Computed values

We ran DFT-HSE06 on monoclinic CoNi₂Cu₃Al₆ (Pm) (biaxial ε∥ = +1.5%, (001) plane) and found that its calculated band gap is 0.0 eV.
We ran DFT-PBEsol on tetragonal Ta₄Os₂NiPdSn₄ (I4̄) (+3% (001) biaxial strain, out-of-plane dimension fixed) and found that its energy relative to the unstrained cell is 39.50 meV/atom and its mean in-plane stress, positive in tension is 10.26 GPa.
We ran DFT-PBEsol on monoclinic CsAgAu₂Se₂ (C2/m) (biaxial ε∥ = +0.8%, (001) plane) and found that its hole mass (harmonic mean over directions) is 0.419 m_e, its energy relative to the unstrained cell is 0.246 meV/atom and its mean in-plane stress, positive in tension is 0.152 GPa.
We ran DFT-r2SCAN on MoNb2AlC3 (R3m) and found that its calculated band gap is 0.0 eV.
We ran optB88-vdW on tetragonal Sc₅Co₄Ga (P4/mmm) and found that its net moment is 0.1 μB per atom.
When monoclinic As₄Al₂NSb₅ (Pm) is calculated with DFT-HSE06, the calculated band gap is 0.0 eV.
We ran r2SCAN+rVV10 on SrGe2I6 (C2/m) (-2% biaxial strain in the (001) plane) (remark: doubtful) and found that its hole mass (harmonic mean over directions) is 0.961 m_e.
We ran DFT (LDA) on rhombohedral GeSbTe₃ (R3m) and found that its density of states within about 0.2 eV of the Fermi level is 0.504 states/eV per atom.